First-principles data

## amorphous MoO3 with 4.1 OH/nm² (model of the native oxide on Mo), reaction [C4H9S]* + HfCl4 → Cl* + [C4H9S]HfCl3 at a full inhibitor layer of butanethiol (bound by BuSH + OH* → C4H9S* + H2O; 4.1 per nm²), less one molecule per cell,, in-plane cell area 1.46 nm², pressure of the gas 10 Pa
transition-state theory on HSE06-D3(BJ)//r2SCAN+rVV10 results
remark: not checked against measurements; no saddle was found; one patch of a glass that a learned potential made; the products lie above the transition state; with estimated vibrations
log10 of the net rate per site in s⁻¹, ignoring competing reactions (150 °C): -5.5
log10 of the net rate per site in s⁻¹, ignoring competing reactions (250 °C): -1.6
log10 of the net rate per site in s⁻¹, ignoring competing reactions (350 °C): -0.3

## bare Ru(0001), reaction HfCp(NMe2)3 → C11H22HfN3* + H* (by C-H scission; HfCp(NMe2)3 = (cyclopentadienyl)tris(dimethylamido)hafnium) at a full inhibitor layer of pivalic acid (bound by tBuCOOH → C5H9O2* + ½ H2; 3.8 per nm²), 1.57 nm² cell, gas at 10 Pa
transition-state theory on optB88-vdW//r2SCAN+rVV10 results
remark: not checked against measurements; a product has no bond to the surface, and might desorb; assumes that the H is carried off; with estimated vibrations
log10 of the net rate per site in s⁻¹, ignoring competing reactions (150 °C): -21.4
log10 of the net rate per site in s⁻¹, ignoring competing reactions (250 °C): -18.6
log10 of the net rate per site in s⁻¹, ignoring competing reactions (350 °C): -16.7